Computed values

| Compound | Case | Theory | Remark | Charge state stable throughout the band gap of Si0.75Ge0.25 [e] |
|---|---|---|---|---|
| Ge vacancy near the interface of HfO2/SiO2 on Si0.75Ge0.25(001) pseudomorphically strained to Si | 1.7 Å into Si0.75Ge0.25 from interface 4, lower (001) face of Si0.75Ge0.25 against SiO2, site bonded to 4 Si | HISS | one site in one model; shallow levels aren't counted; includes a wider rearrangement of the stack; the defect moves or rebonds away from this site | 0.00 |
| Ge on Si's site near the interface of SiO2 on Si0.75Ge0.25(110) strained to Si | 1.1 Å from interface 1 in a-SiO2, coordinated by 4 O | HISS | one site in one model; shallow levels aren't counted | 0.00 |
| Al on Si's site near the interface of pseudomorphic Si0.75Ge0.25 on Si(001) | 2.1 Å into the Si0.75Ge0.25 from interface 1, site bonded to 4 Si | HSE06 | one site in one model; shallow levels aren't counted | -1 |